First-principles data

- KTaO3 (space group C2/c), (001) facet, d_slab = 10.5 Å: hybrid DFT (HSE06) mean distance to the closest neighbouring atom 2.010 Å, vertical distance between the film's topmost and bottommost nuclei 10.06 Å, shortest interatomic distance 1.762 Å
- Sb4SeTe5 (space group Imm2), (100) facet, d_slab = 8.7 Å: DFT (r2SCAN) mean distance to the closest neighbouring atom 2.782 Å, vertical distance between the film's topmost and bottommost nuclei 7.603 Å, shortest interatomic distance 2.543 Å
- Ni2AuCu (space group P4mm), (110) facet, d_slab = 7.7 Å: DFT (PBEsol) mean distance to the closest neighbouring atom 2.409 Å, vertical distance between the film's topmost and bottommost nuclei 6.045 Å, shortest interatomic distance 2.283 Å
- Au9Sn (space group C2/m), (010) surface, 8.3 Å film: DFT (r2SCAN) mean distance to the closest neighbouring atom 2.870 Å, vertical distance between the film's topmost and bottommost nuclei 6.814 Å, shortest interatomic distance 2.847 Å
- SnTe2 (space group R-3m), freestanding sheet, 1L: rev-vdW-DF2 mean distance to the closest neighbouring atom 3.005 Å, thickness between the outermost atoms 9.370 Å, length of lattice vector a 4.224 Å
- PoGa2Se4 (space group I4/m), (100) facet, d_slab = 7.5 Å: DFT (r2SCAN) mean distance to the closest neighbouring atom 2.445 Å, vertical distance between the film's topmost and bottommost nuclei 6.685 Å, shortest interatomic distance 2.357 Å
- TaNbC2 (space group P4/nmm), (100) facet, d_slab = 6.3 Å: DFT (r2SCAN) mean distance to the closest neighbouring atom 2.118 Å, vertical distance between the film's topmost and bottommost nuclei 4.709 Å, shortest interatomic distance 2.077 Å
- CaMnOS (space group Cmc21), (100) facet, d_slab = 7.5 Å: hybrid DFT (HSE06) (remark: not the ground state; doubtful: the cells may differ in a second way, such as a distortion that only some of them made, so their differences needn't come from the stated change) mean distance to the closest neighbouring atom 2.160 Å, vertical distance between the film's topmost and bottommost nuclei 7.316 Å, shortest interatomic distance 1.913 Å
- Ti2SnN (space group R3m), (11-20) surface, 7.7 Å film: DFT (r2SCAN) mean distance to the closest neighbouring atom 2.220 Å, vertical distance between the film's topmost and bottommost nuclei 6.675 Å, shortest interatomic distance 1.935 Å
- YbPtGe (space group Pnma), (001) facet, d_slab = 11.2 Å: DFT (r2SCAN) mean distance to the closest neighbouring atom 2.657 Å, vertical distance between the film's topmost and bottommost nuclei 10.21 Å, shortest interatomic distance 2.458 Å
- Mg6PtAg2 (space group P-3m1), (10-10) surface, 4.1 Å film: DFT (r2SCAN) mean distance to the closest neighbouring atom 2.690 Å, vertical distance between the film's topmost and bottommost nuclei 2.838 Å, shortest interatomic distance 2.662 Å
- Ba2PtCuZn6 (space group R-3m), (11-20) facet, d_slab = 9.9 Å: DFT (r2SCAN) mean distance to the closest neighbouring atom 2.625 Å, vertical distance between the film's topmost and bottommost nuclei 8.967 Å, shortest interatomic distance 2.379 Å
- CoFe2Se4 (space group C2/m), (010) facet, d_slab = 5.2 Å: DFT (PBEsol) mean distance to the closest neighbouring atom 2.290 Å, vertical distance between the film's topmost and bottommost nuclei 4.029 Å, shortest interatomic distance 2.246 Å
- In6GaSn2 (space group C2/m), (100) facet, d_slab = 12.4 Å: DFT (PBEsol) mean distance to the closest neighbouring atom 3.110 Å, vertical distance between the film's topmost and bottommost nuclei 10.63 Å, shortest interatomic distance 3.002 Å
- AgInSn3 (space group C2/m), (100) facet, d_slab = 9.2 Å: DFT (r2SCAN) mean distance to the closest neighbouring atom 2.869 Å, vertical distance between the film's topmost and bottommost nuclei 7.915 Å, shortest interatomic distance 2.838 Å
- Ba2Ta2O7 (space group C2/m), (110) facet, d_slab = 12.4 Å: hybrid DFT (HSE06) mean distance to the closest neighbouring atom 1.979 Å, vertical distance between the film's topmost and bottommost nuclei 11.07 Å, shortest interatomic distance 1.814 Å
- LuCuAl (space group P-62m), (10-10) facet, d_slab = 12.1 Å: DFT (r2SCAN) mean distance to the closest neighbouring atom 2.654 Å, vertical distance between the film's topmost and bottommost nuclei 10.86 Å, shortest interatomic distance 2.525 Å
- YZn3 (space group Pnma), (001) facet, d_slab = 9.9 Å: DFT (r2SCAN) mean distance to the closest neighbouring atom 2.615 Å, vertical distance between the film's topmost and bottommost nuclei 8.069 Å, shortest interatomic distance 2.476 Å
- ScPt2Si (space group Cmcm), (010) facet, d_slab = 4.9 Å: DFT (r2SCAN) mean distance to the closest neighbouring atom 2.476 Å, vertical distance between the film's topmost and bottommost nuclei 3.127 Å, shortest interatomic distance 2.369 Å
- RhNiZn2 (space group Fm-3m), (110) facet, d_slab = 6.2 Å: DFT (r2SCAN) mean distance to the closest neighbouring atom 2.491 Å, vertical distance between the film's topmost and bottommost nuclei 4.270 Å, shortest interatomic distance 2.430 Å
- Ru4NiSi5 (space group C2/m), (100) facet, d_slab = 5.9 Å: DFT (r2SCAN) mean distance to the closest neighbouring atom 2.356 Å, vertical distance between the film's topmost and bottommost nuclei 4.500 Å, shortest interatomic distance 2.270 Å
- BaLaNO (space group Pca21), (100) facet, d_slab = 11.1 Å: hybrid DFT (HSE06) mean distance to the closest neighbouring atom 2.359 Å, vertical distance between the film's topmost and bottommost nuclei 8.639 Å, shortest interatomic distance 2.151 Å
- TmPd2Si2 (space group I4/mmm), (100) surface, 6.1 Å film: DFT (PBEsol) mean distance to the closest neighbouring atom 2.512 Å, vertical distance between the film's topmost and bottommost nuclei 4.308 Å, shortest interatomic distance 2.339 Å
- Mg4Pt2PdAg (space group R-3m), (11-20) surface, 11.2 Å film: DFT (r2SCAN) mean distance to the closest neighbouring atom 2.682 Å, vertical distance between the film's topmost and bottommost nuclei 9.246 Å, shortest interatomic distance 2.593 Å